{"compound": "ErAsSe", "space_group": "#62", "method": "r2SCAN meta-GGA", "remark": "4f levels left out", "calculated band gap [eV]": 0.00}
{"compound": "Li2Mg3S4", "space_group": "R-3m", "method": "r2SCAN meta-GGA", "volume [Å³ per atom]": 16.7}
{"compound": "Sc-Mg-Hf-Al compound Sc₃Mg₂Hf₂Al₁₃", "space_group": "#99", "method": "r2SCAN meta-GGA", "formation energy [eV per atom]": -0.41}
{"compound": "tetragonal BaNi₂As₂", "space_group": "#139", "method": "r2SCAN meta-GGA", "magnetic moment [μB per atom]": 0.00}
{"compound": "BaSr₂SiO₅", "space_group": "#140", "method": "r2SCAN meta-GGA", "volume [Å³ per atom]": 14.9}
{"compound": "WOsB4", "space_group": "P-6m2", "system": "(20-21) surface", "method": "r2SCAN meta-GGA", "surface energy [J/m²]": 3.04}
{"compound": "Th3SnB", "space_group": "Pm-3m", "system": "(110) surface", "method": "r2SCAN+rVV10", "surface energy [J/m²]": 1.32}
{"compound": "thallium barium sulfide Tl₂Ba₂S₃", "space_group": "#199", "method": "r2SCAN meta-GGA", "magnetic moment [μB per atom]": 0.00}
{"compound": "La₂SbI₂", "space_group": "#164", "method": "vdW-DF3-opt2", "calculated band gap [eV]": 0.00}
{"compound": "calcium lanthanum aluminum silicide CaLa₃AlSi₅", "space_group": "#38", "method": "r2SCAN meta-GGA", "density [g/cm³]": 4.43, "energy above competing phases [meV/atom]": 35, "cohesive energy [eV/atom]": 4.77, "states at Fermi level [per eV per atom]": 0.52}
{"compound": "Ba2YO3F", "space_group": "P4/nmm", "method": "TASK", "calculated excess of the least direct gap over the band gap in TASK [eV]": 0.00}
{"compound": "DyVO4", "space_group": "I41/amd", "method": "DFT (PBEsol)", "formation energy [eV per atom]": -3.10}